## W2GaP (P4mm), in the unit cell of W2SiP
PBEsol+SOC results
near-Fermi-level density of states (DOS, window half-width ≈ 0.2 eV): 0.276 states/eV per atom
average v_F: 3.533 10⁵ m/s

## CoSnCl5F (P1)
HSEsol results
calculated band gap: 3.43 eV

## Ta5Sn (Cmmm)
MACE-MPA-0 (machine-learned potential) results
lowest optical-branch frequency at the BZ center (negative for an imaginary mode): 55.39 cm^-1

## MgCd2S2Se (I-4m2), +0.8% isotropic strain within the (001) plane
GGA-PBEsol results
volume per atom: 25.2 Å^3/atom

## ordered Cs0.5Rb1.5S (P-4m2)
PET-OMat-S (machine-learned potential) results
compression modulus: 15 GPa

## RbMg4SbBi2 (P4/mmm)
r²SCAN results
remark: doubtful
electron band mass: 0.37 m_e

## Sr2AgZn (P4/mmm)
MACE-MPA-0 (machine-learned potential) results
volume per atom: 30.6 Å^3/atom

## Mg2WO5 (Cmcm)
r²SCAN results
a-axis length: 3.803 Å
length of lattice vector b: 10.06 Å
unit-cell parameter c: 10.01 Å
volumetric mass density: 5.419 g/cm³
⟨d_NN⟩: 1.926 Å
observed: Mg2WO5 (monoclinic): density 5.6 g/cm³

## HfMoGa (I4mm)
r²SCAN results
near-Fermi-level density of states (DOS, window half-width ≈ 0.2 eV): 0.923 states/eV per atom
average v_F: 2.391 10⁵ m/s
Drude plasma energy ħω_p averaged over directions: 3.055 eV
basal-plane Drude plasma energy ħω_p: 2.663 eV
bare c-axis plasma frequency ω_p,c: 3.717 eV
mean ρ_0 × λ over crystal directions: 13.72 10⁻¹⁶ Ω m²

## NaInTe2 (R-3m)
PET-OMat-S (machine-learned potential) results
isotropic shear modulus μ (Hill approximation): 14.96 GPa
Young's modulus (Voigt–Reuss–Hill average): 38.12 GPa
elastic tensor component C11: 53.29 GPa
elastic tensor component C12: 22.05 GPa
elastic tensor component C13: 15.75 GPa
elastic tensor component C33: 42.74 GPa

## ordered W0.25Mo0.75 (Immm)
HSE06 results
volume per atom: 15.5 Å^3/atom

## WTi3 (Cmmm)
GGA-PBEsol results
lowest optical-branch frequency at the BZ center (negative for an imaginary mode): -95.35 cm^-1

## Ta2VCN2 (Pm)
r²SCAN results
near-Fermi-level density of states (DOS, window half-width ≈ 0.2 eV): 0.266 states/eV per atom
Drude plasma energy ħω_p averaged over directions: 3.502 eV
mean ρ_0 × λ over crystal directions: 18.75 10⁻¹⁶ Ω m²

## AgPbTeF (P4/nmm), at a pressure of 3 GPa
r²SCAN results
volume per atom: 21.6 Å^3/atom

## YInN2 (P3m1)
GGA-PBEsol results
remark: doubtful
low-frequency dielectric constant: 14.0

## LiYSe2 (I41/amd)
HSE06 results
ΔE_f: -1.91 eV per atom